Computed values

Compound & Symmetry & System & Method & Result \\
\hline
cubic Cs₃SO₄H & P4̄3m, no. 215 & on the lattice of Cs3SO4F & HSE06 hybrid DFT & average nearest-neighbor distance 2.145 Å; H-site bond length averaged over the 6 nearest neighbours 2.982 Å \\
tetragonal Au₂GaAsSe₄ & I4̄, no. 82 & on the lattice of Ag2GaAsSe4 & HSE06 hybrid DFT & calculated lowest direct band-gap energy E_dir 1.359 eV; median energy of optical excitations 3.308 eV \\
tetragonal Au₄Si & P4/nmm, no. 129 & - & DFT (PBEsol) & formation energy -0.03 eV per atom \\
Ti₂InN MAX phase & - & - & PBEsol+DMFT & largest screened d-shell local moment in the paramagnetic phase 0.128 μ_B; largest instantaneous d-shell moment m_inst 1.561 μ_B; ratio of the quasiparticle effective mass to the band mass 1.204 \\